{"formula": "GaGeRu6", "sg": "P-6m2, hexagonal", "xc": "MS-B86bl", "E_form [eV/atom]": 0.09}